Computed values

Crystal; Symmetry; System; Theory; Remark; Result
monoclinic ordered In0.125Al0.875N; Cm, No. 8; Mg substitutional on Al, ordered alloy, Wyckoff position 2a, coordinated by 4 N at an average distance of 1.91 Å; r²SCAN; -; "unpaired-spin count for q = 0 1; unpaired-spin count for q = -1 0.0"
α-AlF3; R-3c, No. 167; C substitutional on F; r²SCAN; the spin is unsure; "unpaired-spin count for q = -3 0.0; m_loc(C), q = +2, PAW-sphere projection 0.48 μB; m_loc(C), q = 0, PAW-sphere projection 0.49 μB; m_loc(C), q = -1, PAW-sphere projection 0.84 μB; m_loc(C), q = -2, PAW-sphere projection 0.39 μB"
rhombohedral Sb2Te3; R-3m, No. 166; vanadium substitutional on Sb; r2SCAN+rVV10; -; "unpaired-spin count for q = -1 3; m_loc(V), q = -1, PAW-sphere projection 2.52 μB"
cubic ordered InAs0.25P0.75; P-43m, No. 215; N interstitial defect, alloy with an ordered atomic arrangement; r2SCAN+rVV10; "the spin is unsure; a lower state may be missing"; "unpaired-spin count for q = 0 1; m_loc(N), q = 0, PAW-sphere projection 0.10 μB"
YAG (Y3Al5O12); -; Ti interstitial defect; r²SCAN; "the spin is unsure; a lower state may be missing"; "unpaired-spin count for q = +4 0.0; unpaired-spin count for q = +3 1; unpaired-spin count for q = +2 2; unpaired-spin count for q = +1 3; unpaired-spin count for q = 0 2; m_loc(Ti), q = +3, PAW-sphere projection 0.86 μB"
HfO2; Pca21; F on O's site, on the 4a site with 3 Hf + 1 O neighbours at a mean 2.21 Å; r²SCAN; -; "unpaired-spin count for q = +1 0.0; unpaired-spin count for q = 0 1; unpaired-spin count for q = -1 0.0"
B-Ta2O5; -; C substitutional on O, occupying 8f with 2 Ta neighbours at an average 1.92 Å; r²SCAN; -; "unpaired-spin count for q = +6 0.0; unpaired-spin count for q = +4 0.0; unpaired-spin count for q = +2 0.0; unpaired-spin count for q = +1 1; unpaired-spin count for q = 0 0.0; unpaired-spin count for q = -2 0.0"
tetragonal ordered Ge0.25Si0.75; P-4m2, No. 115; Rh substitutional on Ge, alloy with an ordered atomic arrangement; r²SCAN; the spin is unsure; "unpaired-spin count for q = +1 0.0; unpaired-spin count for q = 0 1; unpaired-spin count for q = -1 0.0; m_loc(Rh), q = 0, PAW-sphere projection 0.22 μB"
zinc-blende GaP; -; Sb substitutional on Ga; r²SCAN; -; "unpaired-spin count for q = +2 0.0; unpaired-spin count for q = +1 1; unpaired-spin count for q = 0 0.0; unpaired-spin count for q = -1 1; m_loc(Sb), q = +1, PAW-sphere projection 0.11 μB; m_loc(Sb), q = -1, PAW-sphere projection 0.18 μB"
α-quartz SiO2; P3221, No. 154; Ba substitutional on Si; r²SCAN; the spin is unsure; "unpaired-spin count for q = +1 1; unpaired-spin count for q = -1 1"
3R-MoS2; -; La substitutional on Mo; r2SCAN+rVV10; the spin is unsure; "unpaired-spin count for q = -2 1; unpaired-spin count for q = -3 0.0; m_loc(La), q = -2, PAW-sphere projection 0.05 μB"
4H-SiC; P63mc, No. 186; Be substitutional on Si, Wyckoff 2b site, 4-fold coordinated by C, mean neighbour distance 1.89 Å; r²SCAN; a lower state may be missing; "unpaired-spin count for q = -1 1; unpaired-spin count for q = -2 0.0"